Calculated properties

formula; symmetry; case; functional; ΔE_sub [eV]
La₂Pd₃InSi₄; P-4m2; Cu substituting for Pd (5-fold site), 1 in every 12 substituted; HSE; 1.4